Formula, Case, Functional, Remark, Result
amorphous HfO2 surface bearing 6.7 OH groups per nm², "tetrakis(ethylmethylamido)hafnium adsorbed on a full inhibitor layer of ethanol (bound by EtOH + OH* → C2H5O* + H2O; 5.9 per nm²), cell footprint 1.19 nm², gas pressure set to 10 Pa", transition-state theory on ωB97M-V//r2SCAN+rVV10, not checked against measurements; crowded by its periodic images; one patch of a glass that a learned potential made; with estimated vibrations, "log10 θeq of the intact molecule at 250 °C, neglecting reactions -7.1"
bare TiN(100) slab, "H2 adsorbed on a full inhibitor layer of CF3COOH (bound by CF3COOH → C2O2F3* + ½ H2; 5.6 per nm²), 1.78 nm² surface unit cell", transition-state theory on optB88-vdW//r2SCAN+rVV10, r2SCAN+rVV10 missed its lab check on layers' densities and losses, log10(k_des/s⁻¹) for molecular desorption at 150 °C 11.4; log10(k_des/s⁻¹) for molecular desorption at 250 °C 11.4; log10(k_des/s⁻¹) for molecular desorption at 350 °C 11.3; log10(k_des/s⁻¹) for molecular desorption at 450 °C 11.3
"SiO2(101) (α-cristobalite, 4.9 surface Cl/nm²)", "reaction Mo(PhEt)2 → Mo(PhEt)* + PhEt (Mo(PhEt)2 = bis(ethylbenzene)molybdenum), cell footprint 1.63 nm², gas pressure set to 10 Pa", transition-state theory on r2SCAN+rVV10, this method missed its lab check on sticking probabilities; a higher saddle may lie on the way; a lower path may exist; an upper limit, Arrhenius activation energy for reaction from the adsorbed state (250 °C) 2.57 eV; base-10 logarithm of the Arrhenius A factor for reaction from the adsorbed precursor state in s⁻¹ at 250 °C 13.5; log10 of the rate constant from the adsorbed state in s⁻¹ at 250 °C -11.2; log10 of the fraction of impinging molecules that react at 250 °C -24.1